First-principles data

formula & space group & system & method & height above the unrelaxed terrace [Å] & shortest Al-Ru distance [Å] \\
\hline
Ru & P6_3/mmc & Al impurity on the (0001) surface, unreconstructed, B-type step (close-packed, triangular microfacet) on the vicinal (01-19) surface, mean terrace width 10.5 Å, alternating A and B steps, one Al per 8.1 Å of step edge, Al adatom at an fcc hollow site on the terrace & PBEsol & 1.86 & 2.49 \\